amorphous phase of In-Ga-Zn-O with 2:1:1 cation stoichiometry, Ga atom (bonded to 4 O; 3.85 Å from the defect) at an O vacancy holding one H (charge -1; as H on metal; the missing O was bonded to 1 In, 1 Ga and 1 Zn; nearest metals In at 2.2 Å, In at 2.6 Å, Ga at 3.3 Å, Zn at 3.6 Å and Ga at 3.8 Å)
functional: r²SCAN
remark: not checked against measurements; a learned potential made the glass; it may ionize in a larger cell; metals trap two of the electrons, and in HSE06 such forms are almost never as stable as charge +1; includes a lasting rearrangement of the glass; without the cell's charged background, about 0.2 eV higher per unit of positive charge; with the core hole its sign may differ
initial-state Ga 1s binding-energy shift (relative to its element's mean in the defect-free film): 0.04 eV
initial-state Ga 1s binding-energy shift (relative to the same atom without the defect): 0.03 eV

Ce-doped tetragonal HfO2 (P42/nmc) with 6.25% of the cation sites substituted, film constrained in plane to the (001) net of the polar phase, biaxially strained by -1%, own lowest-energy orientation, alloy modeled by one Hf30Ce2O64 SQS
functional: r²SCAN
remark: the same calculation in r2SCAN+rVV10 missed its lab check
energy relative to the polar Pca21 film: 70.3 meV per formula unit

gas-phase dissociation SiCl2(SMe) → SiCl(SMe) + Cl
functional: PBE0-D3(BJ)//ωB97X-D3(BJ)
remark: not checked against measurements
bond dissociation energy at 0 K: 2.97 eV

180° domain wall on (010) in polar orthorhombic (Pca21) Hf0.5Zr0.5O2, with the tetragonal pattern reversed and the polar layers shifted by half a cell, cations ordered in planes that alternate along a
functional: PBEsol
remark: not checked against measurements
wall energy: 352.3 mJ/m²
change in polarization across the wall (with oxygen staying in its cation tetrahedron): 109.0 μC/cm²

HF + SiF3(NHSiH3) reaction yielding SiF4 + SiH3(NH2) in water, in pure water, 1 M undissociated molecules, continuum solvation only
functional: PBE0-D3(BJ)/SMD//B3LYP-D4
remark: checked against only a few measurements; the continuum hydrates HF too weakly
Gibbs energy of reaction at 25 °C: -39.2 kJ/mol

tetragonal MoSi2 (I4/mmm), substitutional Cu impurity at the Si site
functional: optB86b-vdW on r2SCAN geometries
remark: not checked against measurements; may not be converged with the cell's size
solution energy (against bulk Cu and bulk Si): 1.32 eV

gas-phase reaction Ru(chd)(CO)3 → Ru(CO)3 + chd, chd: 1,3-cyclohexadiene
functional: a collision-limit estimate on PBE0-D3(BJ) with Lindemann falloff
remark: not checked against measurements
log10 of an upper bound on the rate constant in s⁻¹ (300 °C, in 100 Pa of N2): -3.8

interstitial O at the asymmetric 70° grain boundary (10 -6 -4 1)/(8 -6 -2 -9) in hcp Ru, site ranked 115 of 137 from the most stable by a learned potential, 0.99 solute atoms per nm²
functional: RPBE
remark: not checked against measurements
segregation energy from its most stable site in bulk Ru (negative if bound): -0.23 eV

transition state of the gas-phase ligand exchange Ir(acac)(CO)2 + BH3 → IrH(CO)2 + BH2OC(CH3)(CHC(CH3)(O)), singlet path, step 2 of 2; acac: acetylacetonate
functional: ωB97X-D3(BJ)
Ir-O distance (bond that the reaction breaks): 2.06 Å
Ir-O Mayer bond order (bond that the reaction breaks): 0.38
B-H distance (bond that the reaction breaks): 1.82 Å
B-H Mayer bond order (bond that the reaction breaks): 0.21
Ir-H distance (bond that the reaction forms): 1.63 Å
Ir-H Mayer bond order (bond that the reaction forms): 0.68

4H-SiC, substitutional B impurity at the C site paired with F at an interstitial site, 4H polytype, charge 0, on the C site with 4 Si at 1.89 Å, atom: Si with 1 F at 1.63 Å and 3 C at 1.83 to 1.85 Å, 1.6 Å from the defect
functional: PBEsol ΔSCF on r2SCAN geometries
remark: such values missed their lab check; the frozen core may make Si's shifts 10 to 20% too large
core-level Si 2p binding-energy shift (relative to the same site in the perfect crystal): 0.94 eV
core-level Si 2p binding-energy shift (relative to the mean over Si's sites in the perfect crystal): 0.92 eV

amorphous In-Ga-Zn oxide (In:Ga:Zn = 2:1:2), O atom (bonded to 2 In and 1 Zn; to 2 In and 2 Zn without the defect; 3.62 Å from the defect) at an O vacancy holding two H (charge +2; as one H on metal and a hydroxyl; the missing O was bonded to 1 In, 1 Ga and 2 Zn; nearest metals Zn at 1.8 Å, Zn at 2.0 Å, Ga at 2.2 Å, In at 2.9 Å and Zn at 3.3 Å)
functional: LAK on r2SCAN geometries
remark: such values missed their lab check; a learned potential made the glass
quadrupole coupling C_Q of ¹⁷O: 4.42 MHz

H interstitial in amorphous Ga-Zn-O (Ga:Zn = 1:2), 156-atom supercell, sample 7, EF at the CBM, referenced to ½H2
functional: DD-PBE0
remark: a learned potential made the glass; the activation energy is too high, to judge by measurements
lowest formation energy plus long-range migration barrier (charge +1): 1.05 eV

Ga vacancy near the interface of Al2O3 on GaN(0001), 6.1 Å deep in GaN from interface 1, the Ga-polar (0001) face of GaN in contact with Al2O3, 4-fold N coordinated
functional: HSE06
remark: one site in one model; this method missed its lab check
transition level above valence band of amorphous Al2O3 (-1/-2): 2.19 eV
transition level below conduction band of amorphous Al2O3 (-1/-2): 3.25 eV

the aqueous oxidation of the Si-Si bond of SiH2(OH)-SiH2F (a cluster model of silicon) by HO2⁻, 3 further explicit waters, etchant at 1 mol/L, multistep oxidation
functional: ωB97M-V/C-PCM//B3LYP-D4
remark: this method missed its lab check
Gibbs energy barrier at 25 °C (largest rise from the reactants or any minimum reached first): 27.0 kJ/mol
log10 of the Eyring rate per bond in s⁻¹ (25 °C, 1 mol/L of etchant): 8.1

12.5 cat.% P-doped tetragonal HfO2 (P42/nmc) with compensating vacancies on 3.12% of cation sites, cell and ions relaxed to zero stress, single Hf27P4O64 SQS cell
functional: HSE06 on r2SCAN+rVV10 geometries
remark: the same calculation in r2SCAN+rVV10 missed its lab check; the tetragonal cell is distorted, and is tetragonal only on average
energy relative to the monoclinic phase: 22.3 meV per formula unit

pristine AlN (10-10) facet, surface Al atom (bonded to 3 N, and to O of the adsorbate; 0.1 Å above the adsorbate-free surface's top heavy atom) beside reacted MeOH (split into CH3O (on Al) and H (on N)), 1.08 nm⁻² coverage
functional: HSE06 ΔSCF on r2SCAN+rVV10 geometries
remark: its lab check passed, but had no case like this; other products may be lower
core-level Al 2p3/2 binding-energy shift (relative to the substrate's own line): 0.34 eV

isolated slab with 8 metal-atom layers built from bulk ferroelectric Pca21 HfO2 in the (101) orientation, polar c axis, 3 HCl adsorbed on each surface per 36 Å² cell, surfaces labeled by the as-cut polarization
functional: r2SCAN+rVV10
remark: not checked against measurements; the film left that phase as it relaxed, and what it became depends on the search
change from the bulk in the spacing between cation layers 7 and 8 (counted from the polarization's positive face): 6.7 %

bare anatase TiO2(101), F atom (bonded to Ti of the surface) of reacted F2 (split into 2 × F (on Ti)), coverage 0.86 per nm²
functional: r2SCAN+rVV10
remark: other products may be lower
bond length F-Ti (to the surface): 1.77 Å
height above the adsorbate-free surface's top heavy atom: 1.1 Å

low-density a-InGaZnO4 model with ρ = 4.75 g·cm⁻³, In atom (neighbours O at 2.03, 2.08, 2.10 and 2.44 Å; H at 1.78 Å; nearest metal Zn at 2.90 Å; 1.78 Å from the defect) at an O vacancy holding one H (charge +1; as H on metal; the missing O was bonded to 1 In, 1 Ga and 1 Zn; nearest metals Zn at 1.8 Å, Ga at 2.2 Å, In at 2.2 Å, Ga at 3.2 Å and Zn at 3.7 Å)
functional: r2SCAN ΔSCF
remark: not checked against measurements; a learned potential made the glass; without the cell's charged background, about 0.2 eV higher per unit of positive charge
core-level In 3d binding-energy shift (relative to its element's mean in the defect-free film): 0.23 eV

gaseous Ru(CNMe), name: (methyl isocyanide)ruthenium
functional: binary-encounter-Bethe (BEB) theory on Hartree-Fock orbitals with an ωB97M-V threshold
remark: not checked against measurements; Hartree-Fock's electronic state may differ from DFT's
total electron-impact ionization cross section at 8 eV: 0.465 Å²
total electron-impact ionization cross section at 10 eV: 1.63 Å²
total electron-impact ionization cross section at 12 eV: 2.83 Å²
total electron-impact ionization cross section at 15 eV: 4.62 Å²
total electron-impact ionization cross section at 20 eV: 7.39 Å²
total electron-impact ionization cross section at 30 eV: 11.1 Å²

the reaction TaCl5* + AlI3* → AlClI3* + TaCl4* on Al-terminated Al3Ta(110)
functional: r2SCAN+rVV10//rev-vdW-DF2
remark: the same calculation in rev-vdW-DF2 missed its lab check; the path may rise further; a much lower path may exist; only an estimate, as no saddle converged; further bonds break past the saddle
activation barrier from the separately adsorbed reactants: 1.80 eV

SiO2 on (001)-oriented Si, Si dangling bond (backed by three Si, a model of the Pb1 centre) with added S near the interface, in the silicon, 0.7 Å away from interface 2
functional: TASK
remark: one site in one model; shallow levels aren't counted; a lower structure may be missing; the passivant also bonds to other atoms
stable charge with the Fermi level at the VBM of Si: 0.00 e
stable charge with the Fermi level at the CBM of Si: -1 e

the gas-phase protolysis Pt(CH3)3Cp + CH3OH → Pt(CH3O)(CH3)2Cp + CH4
functional: ωB97M-V//ωB97X-D3(BJ)
Eckart tunneling factor at the highest transition state (100 °C): 3.8
Eckart tunneling factor at the highest transition state (200 °C): 2.1
Eckart tunneling factor at the highest transition state (300 °C): 1.6
Eckart tunneling factor at the highest transition state (400 °C): 1.4

free-standing ZrO2 slab (parent phase: monoclinic P21/c, orientation: (111), cation layers: 5), clean film held at +3% biaxial lattice strain
functional: r2SCAN+rVV10
remark: not checked against measurements
spacing between cation layers 1 and 2 (counted from the surface, mean of both faces): 2.759 Å
spacing between cation layers 2 and 3 (counted from the surface, mean of both faces): 2.771 Å